Simulation summary

Compound	System	Theory	Mean nearest-neighbor separation [Å]	Distance between the outermost atomic planes [Å]	Unit-cell edge length a [Å]	Lattice constant b [Å]	Mean distance between the S site and its first-shell neighbors [Å]
Sb$_{2}$S$_{3}$	two-dimensional crystal	DFT (PBE)	2.520	4.985	3.860	11.04	2.654